compound & symmetry & system & functional & remark & result & experiment \\
\hline
K2CaCd2Te4 & C2/m & - & DFT-HSE06 & - & average distance from the Ca site to its 10 nearest neighbors 3.467 Å & - \\
UWN4 & P4/mmm, No. 123 & biaxially strained by +1% in the (001) plane & SevenNet-l3i5 (machine-learned potential) & - & E_strain 3.557 meV per atom; mean in-plane stress (negative in compression) 5.232 GPa & - \\
Nb4Mn4Ni4GaSi3 & P-43m, No. 215 & - & MACE-MPA-0 (machine-learned potential) & - & Hill-averaged shear modulus G_H 41.79 GPa; VRH-averaged elastic modulus E 115.8 GPa; elastic stiffness coefficient c11 208.9 GPa; elastic stiffness coefficient c12 149.8 GPa; elastic stiffness coefficient c44 52.74 GPa; VRH Poisson's ratio 0.386 & - \\
Ti2FeCu & P4/mmm, No. 123 & - & DFT-HSE06 & - & bulk modulus B_0 172 GPa & - \\
Al7AsSb6 & I-4m2, No. 119 & - & DFT-PBEsol & - & elastic stiffness coefficient c33 82.38 GPa; elastic stiffness coefficient c44 38.09 GPa; VRH Poisson's ratio 0.272; empirically estimated Vickers hardness 4.532 GPa; longitudinal wave velocity of the polycrystalline aggregate 4.788 km s⁻¹; S-wave velocity of the polycrystalline material 2.679 km s⁻¹ & - \\
Sr2SiCN4 & C2/m, No. 12 & under biaxial strain of -2.4% in the (001) plane, other dimensions fixed & DFT-PBEsol & - & mean nearest-neighbour distance 1.686 Å; shortest bond length from C to its first coordination sphere 1.237 Å; distance from C to its farthest first-shell neighbor 1.237 Å & - \\
SbSe2 & C2/m, No. 12 & biaxially strained by +1% in the (001) plane & HSE06+D3 & - & lattice strain perpendicular to the (001) planes -1.189 % & - \\
Sc6MgZnO2 & Fm-3m & +1.6% biaxial strain in the (110) plane & DFT-HSE06 & - & density of states within about 0.2 eV of the Fermi energy 0.425 states/eV per atom; E_strain 6.164 meV per atom; mean in-plane stress (negative in compression) 3.458 GPa & - \\
SrCaNb2O6 & P4/mmm, No. 123 & - & DFT-r2SCAN & - & E_f -3.08 eV atom⁻¹ & - \\
Cs2O & R-3m, No. 166 & - & SCAN & doubtful: it includes the strain energy of another functional's geometry & E_f -1.16 eV atom⁻¹ & Cs2O (hexagonal, R-3m): formation enthalpy -346 kJ/mol (298 K) \\
Ag6Ge2O7 & P2_1, No. 4 & +2% [001] uniaxial strain, lateral dimensions fixed & PET-OMAD-S (machine-learned potential) & - & E_strain 1.410 meV per atom; tension-positive uniaxial stress 1.604 GPa & - \\
Mg2SnS4 & Fd-3m & - & LAK & - & conduction-band effective mass 0.19 m_e & - \\
Ir2Si & I4/mmm, No. 139 & lattice parameters set to Pt2Si values & DFT-r2SCAN & - & density of states within about 0.2 eV of the Fermi energy 0.802 states/eV per atom; ⟨v_F⟩ 6.623 10⁵ m/s; Hill-averaged shear modulus G_H 57.17 GPa; VRH-averaged elastic modulus E 157.9 GPa; elastic stiffness coefficient c11 310.8 GPa; elastic stiffness coefficient c12 277.4 GPa & - \\
tetragonal PtS & - & biaxially strained by +0.75% in the (001) plane & HSE06@PBE & - & calculated VBM–CBM gap 1.59 eV & unstrained PtS (P42/mmc): band gap 0.64 eV (thermal gap) \\
PdPbI6 & R-3m & +1.5% biaxial strain in the (0001) plane & LAK & - & V/N 45.4 Å^3/atom & - \\
Ta2Pt3 & Cmcm & - & PET-MAD-S 1.6 (machine-learned potential) & - & E_f -0.70 eV atom⁻¹ & - \\
Al3As2Sb & P-3m1, No. 164 & - & PET-OMat-S (machine-learned potential) & - & bulk modulus B_0 70 GPa & - \\
AgFe2SbTe4 & Aem2, No. 39 & biaxially strained by +1.2% in the (001) plane & DFT-HSE06 & - & magnetic moment per atom 0.00 Bohr magnetons per atom & - \\
Pd3Ir & P6_3/mmc, No. 194 & lattice parameters set to Pd3Co values & WC & - & density of states within about 0.2 eV of the Fermi energy 1.744 states/eV per atom & - \\
PbCd2HgSe4 & Aem2, No. 39 & - & DFT-HSE06 & - & V/N 31.7 Å^3/atom & - \\
Sr & Im-3m, No. 229 & biaxially strained by -1.5% in the (111) plane & DFT-r2SCAN & - & density of states within about 0.2 eV of the Fermi energy 1.440 states/eV per atom; ⟨v_F⟩ 2.808 10⁵ m/s; E_strain 2.593 meV per atom; mean in-plane stress (negative in compression) -0.464 GPa & - \\
Rh8CuNi & P4/mmm, No. 123 & under 4 GPa pressure & DFT-r2SCAN & - & relative volume change -1.487 % & - \\
GeBi2S2Te2 & Pmm2 & at 0.5 GPa & GAM & doubtful: the gap is so narrow that the bands may be crossed or inverted & calculated VBM–CBM gap 0.10 eV & - \\
Cd5S2Se2Te & C2/m, No. 12 & - & BLYP & - & density of states within about 0.2 eV of the Fermi energy 0.131 states/eV per atom & - \\
ZrRh4Ga3 & R-3m, No. 166 & biaxially strained by +2% in the (0001) plane & SCAN & - & calculated VBM–CBM gap 0.00 eV & - \\
FeCuGa2 & P4/mmm, No. 123 & under uniaxial strain of -2.4% in the [001] direction & DFT (LDA) & doubtful: it relaxed to a cell whose proportions differ from the given one's by over 8% & magnetic moment per atom 0.00 Bohr magnetons per atom & - \\
Ag7Cu & I4/mmm & - & vdW-DF3-opt2 & - & E_f 0.04 eV atom⁻¹ & - \\
Co5Cu2 & Immm, No. 71 & - & DFT-PBEsol & - & magnetic moment per atom 1.14 Bohr magnetons per atom & - \\
SrOsFeSe6 & P-31m & - & PBEsol+DMFT & not the ground state & quasiparticle mass enhancement 1.917 & - \\
YbYO4 & Cm & - & TM & doubtful & conduction-band effective mass 1.04 m_e & - \\
InGa2 & I4/mmm, No. 139 & lattice parameters set to InSn2 values & LDA (VWN) & - & density of states within about 0.2 eV of the Fermi energy 0.521 states/eV per atom; ⟨v_F⟩ 8.665 10⁵ m/s & - \\
Ru2As3P & Pm, No. 6 & biaxially strained by -2.4% in the (001) plane & DFT-HSE06 & - & calculated minimum direct energy gap 1.693 eV; E_strain 26.43 meV per atom; mean in-plane stress (negative in compression) -11.34 GPa & - \\